Task: estimate the DD-PBE0 on HSE06 geometries result for a Ge_Al-Zr_Al pair in w-AlN (charge -1, spin 1/2, about Cs symmetry, nucleus: N with 3 Al at 1.86 to 1.90 Å and 1 Ge at 2.00 Å, 2.95 Å from the atom with the most spin).
Answer: ¹⁴N Fermi contact hyperfine constant 1.39 MHz, ¹⁴N anisotropic hyperfine constant b (A∥ = a + 2b) 0.93 MHz, ¹⁴N nuclear quadrupole coupling constant 0.90 MHz and atomic spin population (Voronoi partitioning) 0.028 electrons

Task: estimate the PBEsol on HSE06 geometries result for Si on Ga's site next to interstitial N in wurtzite GaN (space group P63mc) (charge +1, spin 1/2, about Cs symmetry, nucleus: N with 1 N at 1.35 Å, 1 Si at 1.69 Å and 1 Ga at 1.94 Å, part of the defect, 1.35 Å from the atom with the most spin).
Answer: ¹⁴N Fermi contact hyperfine constant 5.03 MHz, ¹⁴N anisotropic hyperfine constant b (A∥ = a + 2b) 9.24 MHz, ¹⁴N nuclear quadrupole coupling constant -5.03 MHz and atomic spin population (Voronoi partitioning) 0.164 electrons

Task: estimate the HSE06 result for C on B's site next to Si on B's site in BN (space group F-43m) (charge +1, spin 1/2, about Cs symmetry, nucleus: N with 2 B at 1.49 Å and 1 Si at 1.63 Å, 2.07 Å from the atom with the most spin) (remark: this charge is never the stable one).
Answer: ¹⁴N Fermi contact hyperfine constant 67.9 MHz, ¹⁴N anisotropic hyperfine constant b (A∥ = a + 2b) 7.71 MHz, ¹⁴N nuclear quadrupole coupling constant -1.49 MHz, η_EFG 0.62, atomic spin population (Voronoi partitioning) 0.144 electrons and s-projected spin magnetization within the atom's PAW sphere 0.022 electrons